Simulation summary

YPu2F11 (space group Ibam) was studied in r2SCAN+U, where its mean atoms-in-molecules (AIM) charge on Y equals 2.46 e, its mean atoms-in-molecules (AIM) charge on Pu equals 2.84 e and its mean atoms-in-molecules (AIM) charge on F equals -0.74 e.
Rb2KInCl4 (space group P2/m) was studied in r2SCAN+rVV10, where its distance to the convex hull equals 56 meV atom⁻¹, its cohesive energy equals 3.25 eV atom⁻¹ and its volumetric mass density equals 2.93 g/cm³.
Within r²SCAN, SrReO4Cl (space group C2/m) is found to have a nearest-neighbour Re–O distance of 1.72 Å, a nearest-neighbour Sr–O distance of 2.54 Å and a nearest-neighbour Sr–Cl distance of 2.84 Å.
Na2Cu3O4 (space group C2/m) was studied in HSE, where its calculated band-gap energy equals 2.75 eV.
NiIr4Ga5 (space group P4/mmm) was studied in r²SCAN, where its stiffness matrix element C11 equals 330 GPa, its stiffness matrix element C12 equals 151 GPa, its stiffness matrix element C13 equals 220 GPa, its stiffness matrix element C33 equals 232 GPa, its stiffness matrix element C44 equals 80.1 GPa and its stiffness matrix element C66 equals 76.1 GPa.
C4H8Cl2GeO2 (space group C2/c) was studied in r2SCAN+rVV10, where its mean atoms-in-molecules (AIM) charge on Ge equals 1.22 e, its mean atoms-in-molecules (AIM) charge on H equals 0.06 e, its mean atoms-in-molecules (AIM) charge on C equals 0.45 e, its mean atoms-in-molecules (AIM) charge on O equals -1.12 e and its mean atoms-in-molecules (AIM) charge on Cl equals -0.63 e.
Tutton salt Tl2Mn(SO4)2·6H2O was studied in r2SCAN+U+rVV10, where its spacing between the uppermost valence band and the next one of like spin equals 0.00 eV and its splitting between the highest spin-up and highest spin-down valence states equals 1.22 eV.
Ca6AsN2Br3 (space group C2/m) was studied in r²SCAN, where its mean atoms-in-molecules (AIM) charge on Ca equals 1.44 e, its mean atoms-in-molecules (AIM) charge on As equals -1.98 e, its mean atoms-in-molecules (AIM) charge on N equals -2.05 e and its mean atoms-in-molecules (AIM) charge on Br equals -0.86 e.
Within HSE, Ba4InNb3O12 (space group Im-3m) is found to have a calculated band-gap energy of 0.00 eV.
Within r²SCAN, KAgPu2S4 (space group Cmcm) is found to have a cell volume per atom of 25.2 Å3/atom.
Within r²SCAN, TcOs (space group P-6m2) is found to have an occupation n_4d per Tc atom of 6.0, a centre of gravity of the occupied Tc 4d states with respect to the Fermi energy of -2.95 eV, an occupation n_5d per Os atom of 6.8 and a centre of gravity of the occupied Os 5d states with respect to the Fermi energy of -3.49 eV.
Within r²SCAN, CaPd2SnSb (space group P4/nmm) is found to have a reflectivity for light of wavelength 450 nm of 24 %, a reflectivity for light of wavelength 550 nm of 59 %, a reflectivity for light of wavelength 633 nm of 68 % and a reflectivity for light of wavelength 650 nm of 68 %.
Within r²SCAN, PbCeBr6 (space group R-3) is found to have an E_g (r2SCAN, no SOC) of 1.07 eV.
Within GW (G0W0 from r2SCAN), MnAlF5 (space group Cmcm) is found to have a calculated minimum vertical gap between the valence and conduction bands of 8.64 eV, a calculated band-gap energy (incl. SOC) of 8.64 eV, a quasiparticle renormalization factor Z at the VBM of 0.80 and a renormalisation factor Z at the conduction-band minimum of 0.85.
ordered RbI0.25Br0.75 (space group I4/mmm) was studied in r2SCAN+rVV10, where its average volume of rubidium atoms by Bader partitioning equals 30.1 Å3, its average volume of iodine atoms by Bader partitioning equals 60.0 Å3 and its average volume of bromine atoms by Bader partitioning equals 50.6 Å3.
LaC2AtO6 (space group C2/c) was studied in r²SCAN, where its mean atoms-in-molecules (AIM) charge on La equals 2.35 e, its mean atoms-in-molecules (AIM) charge on C equals 2.38 e, its mean atoms-in-molecules (AIM) charge on At equals 0.64 e and its mean atoms-in-molecules (AIM) charge on O equals -1.29 e.
Pd4Au3Zn (space group I4/mmm) was studied in r²SCAN, where its unscreened plasma frequency equals 5.22 eV, its v_F,rms equals 5.71 ×10⁵ m/s, its ρ_0λ product equals 12.4 ×10⁻¹⁶ Ω m², its smallest principal plasma frequency equals 5.03 eV, its max. plasma freq. equals 5.32 eV and its product of resistivity and electron mean free path along the most favourable axis equals 11.8 ×10⁻¹⁶ Ω m².
Within r²SCAN, LaMg2 (space group P63/mmc) is found to have a spectral extent of optical hyperbolicity of 0.00 eV and a mean imaginary dielectric constant ε₂ due to interband transitions at wavelengths of 800 to 2500 nm of 49.
Within r2SCAN+rVV10, TlCe4S8 (space group C2/m) is found to have a total spin moment (SOC included) of 0.95 μB per formula unit.
Within r²SCAN, W2RhB2 (space group P4/mbm) is found to have a colour parameter L* of 77, a CIE 1976 a* coordinate of -2, a color parameter b* of 0.00 and a C* value in CIELAB color space of 2.
Ba2SiAs2 (space group P21/c) was studied in r2SCAN+rVV10, where its CBM effective mass equals 0.47 m_e.
SrInSnBi (space group Pmmm) was studied in r2SCAN+rVV10, where its ε_2 at 3 eV excluding the intraband (Drude) term equals 6.9 and its ε_2 at 5 eV excluding the intraband (Drude) term equals 4.9.
Cs2RbMnO4 (space group Imm2) was studied in HSE, where its calculated band-gap energy equals 3.73 eV.
TlMnBrCl2 (space group P4/mmm) was studied in r2SCAN+U+rVV10, where its conduction-band density-of-states effective mass equals 0.62 m_e, its CB effective density of states at 300 K equals 1.2e+19 cm⁻³, its E(next same-spin CB) − E(lowest CB) equals 0.42 eV, its hole effective mass m_p* equals 2.2 m_e, its m*_DOS,h equals 7.8 m_e and its N_v at 300 K equals 5.4e+20 cm⁻³.